Simulation summary

Within PBE0@PBE, a 2D sheet of HfSe<sub>2</sub> is found to have an ionization potential of 6.29 eV. A 2D sheet of PtSSe (two layers, turned 180°, S over Pt) was studied in RPBE (remark: doubtful), where its ionization potential equals 4.73 eV. A sheet of WTe2 was studied in HSE06 hybrid DFT, where its ionization potential equals 5.01 eV. A 2D sheet of ScSbTe<sub>3</sub> was studied in DFT-LDA (remark: doubtful), where its ionization potential equals 4.59 eV. A sheet of BiSbTe3 (two layers, turned 180°, Te over Te) was studied in HSE06 hybrid DFT (remark: doubtful), where its ionization potential equals 5.13 eV. A 2D sheet of SnSb<sub>2</sub>Se<sub>2</sub>Te<sub>2</sub> was studied in HSE06@PBE (remark: doubtful), where its ionization potential equals 4.97 eV. Within HSE06 hybrid DFT, a sheet of TiSe2 is found to have an ionization potential of 6.66 eV. Within HSE06 hybrid DFT, a sheet of Ga2TeSe (two layers, parallel, Te over Ga) (remark: doubtful) is found to have an ionization potential of 5.93 eV. A 2D sheet of PbBr<sub>2</sub> was studied in rev-vdW-DF2, where its ionization potential equals 7.19 eV. A 2D sheet of MoTe<sub>2</sub> was studied in DFT (PBEsol), where its ionization potential equals 4.88 eV. Within PBE+D3(BJ), a sheet of GaS (two layers, parallel, S over S) is found to have an ionization potential of 6.10 eV. A 2D sheet of ordered GaSe<sub>0.5</sub>S<sub>0.5</sub> (two layers, turned 180°, S over Ga) was studied in PBE+D3(BJ) (remark: doubtful), where its ionization potential equals 5.47 eV. A sheet of GeC was studied in DFT (PBE), where its ionization potential equals 4.83 eV. A sheet of MoS2 (two layers, parallel, S over a hollow) was studied in PBE+D3(BJ) (remark: doubtful), where its ionization potential equals 5.35 eV. Within DFT-LDA, a 2D sheet of ZrS<sub>2</sub> is found to have an ionization potential of 6.75 eV. Within HSEsol, a sheet of SnZnTe2 (two layers, parallel, Te over Zn) (remark: doubtful) is found to have an ionization potential of 6.18 eV. Within DFT-LDA, a sheet of BiInSeTe2 (two layers, parallel, Te over In) (remark: doubtful) is found to have an ionization potential of 5.60 eV. Within rVV10, a 2D sheet of LuTlPI (two layers, parallel, Tl over Lu) (remark: doubtful) is found to have an ionization potential of 5.47 eV. Within PW91, a 2D sheet of WSeTe (two layers, parallel, Te over a hollow) (remark: doubtful) is found to have an ionization potential of 5.24 eV. Within PBE+D3(BJ), a 2D sheet of ordered In<sub>0.5</sub>Ga<sub>0.5</sub>Se (two layers, parallel, Se over Se) (remark: doubtful) is found to have an ionization potential of 5.84 eV. Within DFT-LDA, a 2D sheet of GeBi<sub>2</sub>Te<sub>4</sub> (two layers, turned 180°, Te over Te) (remark: doubtful: the smearing may have much effect on the result) is found to have an ionization potential of 4.40 eV. A 2D sheet of InS (two layers, turned 180°, S over S) was studied in HSE06@PBE, where its ionization potential equals 6.69 eV. Within HSEsol, a sheet of SnBiSbTe4 (two layers, turned 180°, Te over a deeper Te) (remark: doubtful) is found to have an ionization potential of 5.15 eV. Within rev-vdW-DF2, a sheet of PbSb2Te4 (two layers, parallel, Te over Sb) is found to have an ionization potential of 5.01 eV.